Computed values

LiBiO3 (space group R-3c) by SevenNet-0 (machine-learned potential) (remark: without LO-TO splitting) => highest-frequency Γ mode without LO–TO splitting 573 cm⁻¹
Ag3Cl2F (space group I4/mmm) by DFT (PBEsol) => calculated direct gap E_g,dir 1.975 eV